* TiN2O6 (space group P1): r2SCAN+U+rVV10 ΔE_f -1.26 eV per atom
* Tl2RaGeTe4 (space group I-42m): r2SCAN ΔE_f -0.69 eV per atom
* Sc3BSe6 (space group P63/m): r2SCAN+rVV10 ΔE_f -1.39 eV per atom
* InAlSe2 (space group I-42d): r2SCAN+rVV10 ΔE_f -0.70 eV per atom
* Re6W2Zr3Hf (space group Cm): r2SCAN ΔE_f -0.35 eV per atom
* NbMg3O5 (space group P1): r2SCAN ΔE_f -2.90 eV per atom
* lithium nickel vanadate (LiNiVO4) (space group C2/c): r2SCAN+U ΔE_f -2.13 eV per atom
* SrCrCoPdP3 (space group Pc): r2SCAN ΔE_f -0.72 eV per atom
* W5Al12O33 (space group R-3): r2SCAN ΔE_f -2.89 eV per atom
* Rb2GeS3 (space group C2/m): r2SCAN+rVV10 ΔE_f -1.12 eV per atom
* K3Sr5Nb4V4O24 (space group C2): r2SCAN ΔE_f -2.95 eV per atom
* Sc2FeYO6 (space group Pc): r2SCAN+U ΔE_f -3.35 eV per atom
* AlCoPt2 (space group P4/mmm): r2SCAN ΔE_f -0.65 eV per atom
* MnMo2VB8 (space group R3m): PBEsol ΔE_f -0.53 eV per atom
* Pd9Ni2MgTe2 (space group Pm): r2SCAN ΔE_f -0.26 eV per atom
* MnF2 (space group Pa-3): r2SCAN+U+rVV10 ΔE_f -2.94 eV per atom; vs lab value: MnF2 (P42/mnm): formation enthalpy -795.5 kJ/mol (298 K)
* CuVSi (space group I4/mmm): r2SCAN ΔE_f -0.30 eV per atom
* YRb2SbSe2S2 (space group R-3m): vdW-DF3-opt2 ΔE_f -1.34 eV per atom
* VNb2S4 (space group Pnnm): r2SCAN ΔE_f -1.36 eV per atom
* RuCuO3 (space group P2/m): r2SCAN ΔE_f -0.96 eV per atom
* CuHfO3 (space group P-1): r2SCAN ΔE_f -2.44 eV per atom
* Zn2ScGe3 (space group P3m1): r2SCAN ΔE_f -0.29 eV per atom
* Mn2Y2Te5 (space group Cm): r2SCAN+rVV10 ΔE_f -1.17 eV per atom
* Sn2GeSi (space group Cm): r2SCAN ΔE_f 0.07 eV per atom